DFT results

| Crystal | Case | Functional | Remark | Si 2p3/2 binding energy (referenced to the vacuum level of the adsorbate-free surface, calibrated to one measured line) [eV] | ΔEB(Si 2p3/2) relative to the substrate line [eV] |
|---|---|---|---|---|---|
| bare β-Si3N4(0001) | Si atom (bonded to H and 3 C) of intact adsorbed SiHMe3, coverage 0.67 per nm² | PBEsol ΔSCF on r2SCAN+rVV10 geometries | its lab check passed, but had no case like this; the surface is metastable, as it has a lower form; at best metastable, as a reacted form is lower | 106.79 | 0.07 |
| bare Si(111), with adatoms and rest atoms (2×2) | surface Si atom (bonded to 3 Si, and to Hf of the adsorbate; 1.0 Å below the adsorbate-free surface's top heavy atom) beside intact adsorbed HfCl4, coverage 0.65 per nm² | HSE06 ΔSCF on r2SCAN+rVV10 geometries | its lab check passed, but had no case like this; the real surface's full reconstruction is left out; partly dissociated, with a bond stretched by over 18%; at best metastable, as a reacted form is lower | 103.85 | -0.25 |
| p(2×2) asymmetric-dimer phase of clean Si0.5Ge0.5(100) | surface Si atom (bonded to Si and Ge, and to O of the adsorbate; 0.6 Å below the adsorbate-free surface's top heavy atom) beside reacted O3 (split into 3 × O (on Si)), coverage 0.82 per nm² | HSE06 ΔSCF on r2SCAN+rVV10 geometries | one random arrangement of the alloy; other products may be lower; less sure, as electrons probably drifted into a level that the hole pulls down | 105.48 | 1.25 |